Task: estimate the DD-PBE0 on HSE06 geometries result for the Mg_Ga–Fe_Ga pair in β-Ga₂O₃ (space group C2/m) (charge 0, spin 2, on the Ga site with 6 O at a mean 2.00 Å and the Ga site with 6 O at a mean 2.00 Å, about C1 symmetry, nucleus: Fe with 6 O at 1.79 to 2.10 Å, part of the defect and with the most spin) (remark: transition-metal guests' couplings missed their lab check; the orbital term is left out, and may be large).
Answer: isotropic ⁵⁷Fe hyperfine coupling a -17.4 MHz and axial ⁵⁷Fe hyperfine coupling b (A∥ = a + 2b) 3.20 MHz

Q: What does DD-PBE0 on HSE06 geometries give for the Fe_Ga–F_N pair in GaN (charge +1, spin 2, about Cs symmetry, nucleus: Fe with 3 N at 1.94 to 1.95 Å, part of the defect and with the most spin) (remark: transition-metal guests' couplings missed their lab check; the orbital term is left out, and may be large)?
A: The isotropic ⁵⁷Fe hyperfine coupling a is -16.1 MHz and the axial ⁵⁷Fe hyperfine coupling b (A∥ = a + 2b) is -4.92 MHz.